* Co2NiIn (I4/mmm), +2.4% biaxial strain in (001), no Poisson relaxation: rVV10 density of states within about 0.2 eV of the Fermi level 1.384 states/eV per atom, mean Fermi velocity 2.157 10⁵ m/s, spin polarisation near the Fermi level -73.92 %, largest spin moment on one atom 1.459 μB, energy relative to the unstrained cell 15.09 meV/atom, mean in-plane stress, positive in tension 7.117 GPa
* SbGa2P2As (Imm2): DFT-LDA density of states within about 0.2 eV of the Fermi level 0.155 states/eV per atom
* Mg2Sn2As3 (R3m), -3% biaxial strain in the (10-10) plane: RPBE density of states within about 0.2 eV of the Fermi level 0.322 states/eV per atom
* W4MoCAs4 (P3m1), -2.25% (11-20) biaxial strain: DFT (PBEsol) density of states within about 0.2 eV of the Fermi level 0.424 states/eV per atom, energy relative to the unstrained cell 21.92 meV/atom, mean in-plane stress, positive in tension -10.65 GPa